When Cd₃S₂Se (C2/c) is calculated with PET-OMAD-S (machine-learned potential), the shear modulus (Hill average) is 34.00 GPa, the Young's modulus (Hill average) is 88.13 GPa, the Poisson's ratio (Hill average) is 0.296, the longitudinal speed of sound in a polycrystal is 4.264 km/s, the transverse speed of sound in a polycrystal is 2.296 km/s and the elastic Debye temperature is 278.3 K.
When CmO2 (Fm-3m) (-1% biaxial strain in the (111) plane) is calculated with PBEsol+U (remark: doubtful), the density of states within about 0.2 eV of the Fermi level is 0.559 states/eV per atom, the mean Fermi velocity is 2.188 10⁵ m/s and the spin polarisation near the Fermi level is 100 %.
We ran PBEsol+D3 on Ga₂SiSe (I4̄2d) (+4.5% shear strain between [100] and [001]) and found that its calculated band gap is 0.72 eV.
When PtCo₄Ti (F4̄3m) (-0.5% biaxial strain in the (111) plane) is calculated with PBEsol, the density of states within about 0.2 eV of the Fermi level is 1.513 states/eV per atom, the spin polarisation near the Fermi level is -70.06 %, the largest spin moment on one atom is 1.424 μB, the magnetocrystalline anisotropy (positive for an easy axis) is 0.036 meV/atom, the magnetocrystalline anisotropy per volume (positive for an easy axis) is 0.483 MJ/m³ and the orbital moment of the most magnetic element is 0.050 μB.
When CrRbTeO₆ (P312) is calculated with vdW-DF2, the magnetic moment is 0.11 μB per atom.
When Hf2TaSe4Te2 (C2/m) is calculated with MS0 (remark: doubtful: it includes the strain energy of another functional's geometry), the formation energy is -0.94 eV per atom.
When sulphur (S) (Cmcm) (at 1.5 GPa) is calculated with HSE06+D3, the electron effective mass is 0.29 electron masses.
When titanite-type CaGe₂O₅ (C2/c) is calculated with r2SCAN0, the calculated band gap is 5.72 eV.